Calculated properties

| Compound | Symmetry | Functional | Result |
|---|---|---|---|
| CoSn3Te | P21 | r2SCAN+rVV10 | number of 3d electrons per cobalt atom in filled states 8.1; DOS-weighted average of E − EF over occupied Co 3d states -1.68 eV; number of 5s electrons per tin atom in filled states 1.6; DOS-weighted average of E − EF over occupied Sn 5s states -7.07 eV; number of 5p electrons per tin atom in filled states 2.4; DOS-weighted average of E − EF over occupied Sn 5p states -3.31 eV |
| Ti3TaPd | C2/m | r2SCAN meta-GGA | Bader volume averaged over Ti sites 13.2 Å3; Bader volume averaged over Ta sites 21.3 Å3; Bader volume averaged over Pd sites 22.0 Å3 |
| Y2RhIrSi4 | Amm2 | r2SCAN meta-GGA | hyperbolic bandwidth 0.00 eV; average interband dielectric loss factor ε″ over the 800–2500 nm band 26 |
| CoPt3 | P63/mmc | r2SCAN meta-GGA | calculated band-gap energy (incl. SOC) 0.00 eV |
| TiNi3Zn2 | P4/mmm | r2SCAN meta-GGA | electric field gradient Vzz at Ti -0.89 ×10²¹ V/m²; quadrupole asymmetry parameter for titanium 0.00; magnitude of the Ti quadrupole coupling constant 5.33 MHz; max. NQR freq. (Ti) 1.14 MHz; electric field gradient Vzz at Zn -0.40 ×10²¹ V/m²; quadrupole asymmetry parameter for zinc 0.00 |
| FePt6Cu | P4/mmm | r2SCAN meta-GGA | average volume per atom 14.5 Å^3/atom |
| Na5TlS4 | P21/m | r2SCAN meta-GGA | calculated band-gap energy 1.81 eV |
| Ba2Zn4SnGe3 | P-4m2 | r2SCAN meta-GGA | reflectance at 450 nm 56 %; reflectance at 550 nm 51 %; reflectance at 633 nm 48 %; reflectance at 650 nm 48 % |
| TiCu4ZnIn2 | P4/mmm | r2SCAN meta-GGA | volume dependence of the magnetic moment, ∂ln m/∂ln V 4.41; bulk modulus −V(∂P/∂V) 119 GPa |
| WSb3(PO4)6 | R3 | r2SCAN+U | net magnetization 0.03 μ_B/atom |
| TaNb3Ga2B2 | P3m1 | r2SCAN meta-GGA | wavelength at the reflectance minimum 520 nm; R at the reflectance dip 45 % |
| Ti2Si2O7 | C2/m | r2SCAN+U shifted to the HSE06 gap | refractive index n (λ → ∞) 1.83; clamped-ion dielectric permittivity ε(∞) 3.33; refractive index at 589 nm 1.86; long-wavelength refractive-index anisotropy 0.061; birefringence (λ = 589 nm) 0.064; Abbe number 35 |
| CsLa2CuSeS3 | Cmcm | r2SCAN+rVV10 | n-type DOS effective mass 1.0 m_e; effective DOS Nc (T = 300 K) 2.7e+19 cm^-3; energy separation to the next conduction band 0.00 eV; effective mass (holes) 2.1 m_e; valence-band density-of-states effective mass 4.6 m_e; 300 K effective density of valence-band states NV 2.5e+20 cm^-3 |
| Na2TlInSe4 | I-4 | r2SCAN+rVV10 | bulk modulus −V(∂P/∂V) 16.0 GPa |
| Cr2Mn | Cmcm | r2SCAN meta-GGA | average volume per atom 13.8 Å^3/atom |
| PdCuZn | P21/m | r2SCAN meta-GGA | imaginary part of the dielectric constant due to interband transitions at 0.5 eV 33; imaginary part of the dielectric constant due to interband transitions at 0.75 eV 17; imaginary part of the dielectric constant due to interband transitions at 1 eV 9.3; imaginary part of the dielectric constant due to interband transitions at 1.25 eV 8.7; imaginary part of the dielectric constant due to interband transitions at 1.5 eV 9.9; imaginary part of the dielectric constant due to interband transitions at 2 eV 13 |